Computed values

Formula & Space group & Theory & Remark & Result \\
\hline
Fr$_{2}$Ag$_{3}$I$_{2}$Br$_{3}$ & C2/m, monoclinic & GGA-PBEsol & doubtful & directionally averaged hole effective mass (harmonic mean) 1.846 m0 \\
Li$_{2}$TlSbBr$_{6}$ & R$\bar{3}$, rhombohedral & optB88-vdW & - & directionally averaged hole effective mass (harmonic mean) 0.653 m0; shear modulus (VRH average) 7.28 GPa; modulus of elasticity (Hill average) 18.79 GPa; C11 31.08 GPa; C12 10.61 GPa \\
Be$_{3}$Mg$_{2}$CdSe$_{6}$ & C2, monoclinic & r²SCAN+D4 & - & directionally averaged hole effective mass (harmonic mean) 0.451 m0 \\
Sr2SiF8 & C2/m & GGA-PBEsol & doubtful & directionally averaged hole effective mass (harmonic mean) 2.558 m0 \\
Zn$_{2}$Hf$_{2}$S$_{5}$O & P1, triclinic & GGA-PBEsol & - & directionally averaged hole effective mass (harmonic mean) 0.728 m0; shear modulus (VRH average) 32.80 GPa; modulus of elasticity (Hill average) 83.59 GPa; highest zone-center phonon frequency of the computed cell 678.8 cm⁻¹; enthalpy of mixing ΔH$_{mix}$ from the R3c end members ZnHfO$_{3}$ and ZnHfS$_{3}$ -11.77 meV per atom; Poisson's ratio (Hill) 0.274 \\
Be$_{2}$Zn$_{2}$STe$_{3}$ & Pmm2, orthorhombic & EV93 & - & directionally averaged hole effective mass (harmonic mean) 0.338 m0 \\
CsYIn$_{2}$Br$_{3}$Cl$_{3}$ & P1, triclinic & HISS & doubtful & directionally averaged hole effective mass (harmonic mean) 2.091 m0 \\
NaAgAl$_{2}$S$_{4}$ & I$\bar{4}$, tetragonal & r²SCAN & - & directionally averaged hole effective mass (harmonic mean) 1.881 m0 \\
AlPS$_{4}$ & I$\bar{4}$, tetragonal & rSCAN & doubtful & directionally averaged hole effective mass (harmonic mean) 1.033 m0 \\
Na$_{2}$HfI$_{6}$ & R$\bar{3}$, rhombohedral & TASK & - & directionally averaged hole effective mass (harmonic mean) 0.776 m0 \\
LuScTa$_{2}$O$_{8}$ & P2, monoclinic & LDA & doubtful & directionally averaged hole effective mass (harmonic mean) 2.123 m0 \\
Cd$_{2}$Hg$_{2}$ZnS$_{5}$ & I$\bar{4}$m2, tetragonal & r²SCAN & - & directionally averaged hole effective mass (harmonic mean) 0.253 m0 \\